Calculated properties

We ran HSE06-D3(BJ)//r²SCAN+rVV10 on the etch step (*O)SiF3 + HF(g) + HF(g) → *OH + HF(g) + SiF4(g) (HF breaking the last Si-O back bond, with a second HF as the proton's relay; once the site has reacted with 1 HF) on α-quartz SiO2(0001) with 9.7 geminal silanols per nm² (1.44 nm² cell) (remark: r2SCAN+rVV10 missed its lab check on barriers; a higher saddle may lie on the way; other bonds change too; the saddle covers only a later part of the step; the saddle covers only part of the step) and found that its ETS − E_intermediate for the reverse step is 0.59 eV.

We ran rev-vdW-DF2//r²SCAN+rVV10 on the reaction Zr(NEtMe)4 → Zr(NEtMe)3* + NEtMe* (dissociative adsorption) on TiN(100) clean surface (1.16 nm² surface cell) (remark: r2SCAN+rVV10 missed its lab check on barriers; a higher saddle may lie on the way; crowded by its periodic images; the saddle covers only a later part of the step; the saddle covers only part of the step) and found that its Ea,rev is 0.52 eV.

When a regular O atom near the interface of SiO2 on 4H-SiC(1-100) (2.0 Å into the amorphous SiO2 from interface 1, total charge +1, reaction: among the atoms of H in a bond of the channel, a step that breaks C-H and forms O-H) is calculated with HSE (remark: one path at one site in one model; a more direct path may be much lower; the products have a lower arrangement; not checked against measurements), the Ea,rev is 1.49 eV.

When the reaction O-H* + TaCl5 → O-TaCl4* + HCl (first ligand exchange) on hydroxylated hexagonal La2O3(0001) surface with 10.0 OH/nm² (1.20 nm² surface cell) is calculated with HSE06-D3(BJ)//r²SCAN+rVV10 (remark: r2SCAN+rVV10 missed its lab check on barriers; a higher saddle may lie on the way; the saddle covers only a later part of the step; the saddle covers only part of the step; the saddle may be that of another motion), the backward barrier from the adsorbed products is 0.05 eV.

We ran HSE on an In dangling bond with two As and two O back-bonds close to the interface between Al2O3 and the In-terminated InAs(001) surface (1.0 Å into the InAs from interface 1, the upper cation-terminated (001) face of InAs against Al2O3, total charge +1, reaction: In-H + H on an anion → bare In + H2) (remark: one path at one site in one model; may include a change elsewhere in the stack; not checked against measurements) and found that its Ea,rev is 1.02 eV.

When the reaction SiCl3* + H* → SiCl2* + HCl(g) (elimination from an adsorbed fragment; the group's Cl leaves with the other site's H) at two neighbouring atoms of a step's edge (Si-SiCl3 and Si-H) on otherwise H-covered Si(001)-2×1 with unrebonded SB steps (4.73 nm² cell) is calculated with RPBE//r²SCAN+rVV10 (remark: not checked against measurements; a lower path may exist; the path's product lies well above the lowest), the backward barrier from the adsorbed products is 0.53 eV.

We ran HISS on a regular Ge-Ge bond near the nitrogen-incorporated GeO2/Ge(001) interface (1.1 Å into the Ge from interface 2, total charge 0, reaction: among the atoms of Ge-Ge + NH3, a step that breaks Ge-N, Ge-Ge and N-H and forms Ge-H, Ge-H, Ge-O and Ge-N) (remark: one path at one site in one model; a more direct path may be much lower; an end point may not be fully relaxed; more than one step, with one saddle converged; not checked against measurements) and found that its Ea,rev is 1.10 eV.

We ran HSE06-D3(BJ)//r²SCAN+rVV10 on the reaction O-SnMe3* + H2O → O-SnMe2(OH)* + CH4 (co-reactant's ligand exchange; following O-H* + SnMe4 → O-SnMe3* + CH4; the grafted Sn is bonded to one O of the surface) on hydroxylated wurtzite ZnO(0001) with 5.6 bridging OH/nm² (1.08 nm² surface cell) (remark: r2SCAN+rVV10 missed its lab check on barriers; a higher saddle may lie on the way; the barrier may be largely the molecule's release from another site; the polar slab has an unscreened field; the saddle covers only a later part of the step; the saddle covers only part of the step) and found that its backward barrier from the adsorbed products is 1.39 eV.

When the etch step (*Si)SiCl3 → *SiCl + SiCl2(g) (SiCl2 leaving; once the site has reacted with 2 HCl) on (2×1)-reconstructed Si0.5Ge0.5(100) surface with each dimer atom terminated by one chlorine atom (Si site (starting bonds Cl 2.04, Cl 2.04, Cl 2.04, Si 2.38 Å) whose 2.04 Å and 2.38 Å bonds are both broken, cell area 1.22 nm²) is calculated with RPBE//r²SCAN+rVV10 (remark: r2SCAN+rVV10 missed its lab check on barriers; includes the strain of a crowded layer; may include the relief of strain in an etched pit; one random arrangement of the alloy), the backward barrier from the surface-bound products is 0.90 eV.

When the etch step (*N)2(*NH)Si(NH2) + HCl(g) → (*N)2(*NH)SiCl + NH3(g) (HCl replacing NH2) on (0001) surface of β-Si3N4 with 6.0 NH2 nm⁻² and 6.0 NH nm⁻² (1.50 nm² surface cell) is calculated with ωB97M-V//r²SCAN+rVV10 with a CCSD(T) cluster correction (remark: r2SCAN+rVV10 missed its lab check on barriers; a higher saddle may lie on the way; the saddle covers only a later part of the step; the saddle covers only part of the step), the backward barrier from the adsorbed product state is 1.60 eV.